Computed values

HSE06 with spin-orbit coupling gives TlTeS (#4) a difference between the minimum direct gap and the fundamental gap (HSE06+SOC) of 0.38 eV.

HSE06 with spin-orbit coupling gives the gallium aluminum nitride Ga₂AlN₃ (#36) a difference between the minimum direct gap and the fundamental gap (HSE06+SOC) of 0.00 eV, a HSE06 overall share of valence-band-edge spins along a single axis of 87 %, a valence-band-edge valley splitting calculated with HSE06 of 0.000 meV, a proportion of Rashba-type spin texture at the CB edge calculated with HSE06 of 0.00 % and a Rashba contribution to the spin texture at the valence band edge (HSE06) of 63 %.